Cd$_{2}$Ga$_{2}$S$_{5}$ (space group P$\bar{3}$m1, #164), using the Mg$_{2}$Ga$_{2}$S$_{5}$ cell parameters
functional: HSE06+D3
lowest Γ-point phonon frequency excluding acoustic modes (imaginary reported as negative): 41.39 cm⁻¹

BTe (space group P$\bar{3}$m1, #164)
functional: HSE06+D3
lowest Γ-point phonon frequency excluding acoustic modes (imaginary reported as negative): 95.57 cm⁻¹

HgZn4S4Se (space group R3m)
functional: PET-OMAD-S (machine-learned potential)
lowest Γ-point phonon frequency excluding acoustic modes (imaginary reported as negative): 17.80 cm⁻¹

CaTaN2 (space group R-3m)
functional: PET-MAD-S 1.6 (machine-learned potential)
lowest Γ-point phonon frequency excluding acoustic modes (imaginary reported as negative): 171.7 cm⁻¹